## monoclinic Ag8Al3Ga3 (space group Pm), Pm order with 58% unlike pairs
r2SCAN+D4+SOC results
remark: doubtful: it includes the strain energy of another functional's geometry
energy measured from that of the Pm ordering with an unlike-pair fraction of 67%: 0.387 meV per atom